First-principles data

crystal & space group & method & remark & K3YCl6–Na3YCl6 mixing energy (R-3 endmembers as reference) [meV/atom] \\
\hline
K2NaYCl6 & R-3, rhombohedral & DFT (LDA) & doubtful: it includes the strain energy of another functional's geometry & -12.98 \\